DFT results

- NbTa4C5 (C2/m), B incorporated on the C sublattice (B_{C}) (next to 6 Ta), 1 in 15: DFT (PBE) energy of substitution 0.03 eV
- wurtzite magnesium telluride (P63mc), (10-10) slab, 12.0 Å film: HSE06@PBE computed bandgap 3.19 eV [expt.: bulk MgTe (β, wurtzite, P63mc): band gap 3.49 eV (direct)]
- CuNiCo (I4mm): EAM (force field) volume per atom 11.3 Å³/atom
- Bi3CoMnSb (Pm): DFT (PBEsol) density of states within about 0.4 eV of the Fermi energy 0.630 states/eV per atom, spin polarisation in the vicinity of the Fermi level -13.99 %, largest single-site spin moment (m_max) 3.522 μB
- B2 NiAl (Pm-3m), (110) surface, 14.2 Å film: DFT-LDA density of states within about 0.2 eV of the Fermi energy 0.497 states/eV per atom
- Nb4Se3S5, 2D sheet: DFT (PBEsol) mean NN distance 2.484 angstrom, geometric thickness (center to center of the outermost atoms) 3.450 angstrom, unit cell dimension a 6.691 angstrom, lattice constant b 11.56 angstrom, average distance between S and its 3 nearest neighbours 2.452 angstrom, average distance between Se and its 3 nearest neighbours 2.598 angstrom
- ZnMgSe2 (R3m): PBE+D3 hole conductivity effective mass (directional harmonic mean) 0.321 m_e, modulus of rigidity (Hill average) 19.29 GPa, aggregate Young's modulus Y (VRH) 52.01 GPa, C11 89.36 GPa, C12 43.51 GPa
- InScN2 (R-3m), (11-20) slab, 4.9 Å film: DFT (PBE) mean NN distance 2.207 angstrom, geometric slab thickness excluding atomic radii 3.351 angstrom, min. internuclear distance 2.102 angstrom
- TiHfGe2 (Amm2), (010) slab, 3.8 Å film: DFT-LDA density of states within about 0.2 eV of the Fermi energy 1.141 states/eV per atom
- Mn7VN2 (P4/mmm): DFT-LDA (remark: doubtful) total magnetic moment per atom 0.18 μ_B/atom
- In2SeS (Pmn21), neutral In vacancy (next to 1 In and 3 Se), 32-atom cell, from the pure elements: PET-OMat-S (machine-learned potential) (remark: doubtful: it relaxed to a cell whose proportions differ from the given one's by over 8%) defect formation enthalpy ΔHf 2.46 eV
- WTaSe4, neutral vacant Se site (Vac_{Se}) (next to 1 Ta and 2 W) in a sheet, 36-atom cell, from the pure elements: SevenNet-l3i5 (machine-learned potential) defect formation enthalpy ΔHf 2.04 eV
- Ni3FeTi2O8 (C2/m): DFT (PBEsol) density of states within about 0.4 eV of the Fermi energy 0.605 states/eV per atom, spin polarisation in the vicinity of the Fermi level -63.25 %, largest single-site spin moment (m_max) 2.668 μB, mixing energy relative to Fe3Ni3O8 and Ti3Ni3O8 in the R-3m structure 32.79 meV per atom
- W3NbTe8 (Pm): DFT-LDA density of states within about 0.4 eV of the Fermi energy 0.311 states/eV per atom
- SnPbSTe (R3m), neutral Sn on the S site (Sn_{S}), 28-atom cell: DFT (PBEsol) mean outward relaxation of the nearest neighbours around the defect 0.091 angstrom, greatest distance moved by any host atom 0.175 angstrom
- Zr3Al (P63/mmc): optB86b-vdW (remark: doubtful: it includes the strain energy of another functional's geometry) heat of formation -0.30 eV atom⁻¹